First-principles data

Calculations on TaZr3CN3 in Pmm2 with vdW-DF yield an average volume per atom of 12.3 Å3/atom.
With TM, we obtain for Zr4CN3 in Pmmm an average volume per atom of 12.2 Å3/atom.
With PET-MAD-S 1.6 (machine-learned potential), we obtain for InAl3As4 in P-43m (-1.6% uniaxial strain along [001]) an average volume per atom of 24.1 Å3/atom.
Calculations on Au2Cu in I4/mmm with PBEsol yield an average volume per atom of 15.2 Å3/atom.